Computed values

r2SCAN gives AlCo2Ge (Fm-3m, #225) a ρ_calc of 7.85 g/cm^3, an energy relative to competing phases of 56 meV/atom, a cohesion energy of 4.50 eV/atom and a D(EF) of 0.27 per eV per atom.
derived from HSE06, and from the study of self-trapping (r2SCAN, with the carrier's self-interaction removed), with any spin-orbit correction predicts that CsDyO3Zn (Cmcm, #63) (remark: 4f levels left out) has a calculated separation of the self-trapped hole level from the CBM (any SOC correction included in the gap) of 2.50 eV.
r2SCAN, harmonic predicts that FeB-type zirconium monogermanide has a min ω_opt(Γ) (r2SCAN, < 0 if imaginary) of 102 cm-1, a max. phonon frequency at q = 0 (r2SCAN, without NAC) of 255 cm-1, a lowest cell-doubling phonon frequency (r2SCAN, negative if imaginary) of 72 cm-1, a max. imag. phonon freq. (r2SCAN, listed as negative, 0 if none) of 0 cm-1, a r²SCAN maximum phonon frequency ω_max of 256 cm-1 and a first moment of the normalized r2SCAN phonon density of states of 178 cm-1.
r2SCAN with the RPA's correction gives a neutral C vacancy in ZrNb3C4 (R-3m) a C vacancy formation energy with RPA correction of 0.21 eV.